## bare, unpassivated (0001) surface of the α polymorph of Al$_{2}$O$_{3}$, surface Al atom (bonded to 3 O, and to I of the adsorbate; 0.2 Å above the adsorbate-free surface's top heavy atom) beside intact adsorbed HI, coverage 0.73 × 10¹⁴ cm⁻²
PBEsol ΔSCF on r2SCAN+rVV10 geometries results
remark: its lab check passed, but had no case like this; its calibration, in a metal, may not carry over; at best metastable, as a reacted form is lower
E$_{B}$(Al 2p3/2) (adsorbate-free surface E$_{vac}$ = 0, calibrated to one experimental line): 78.56 eV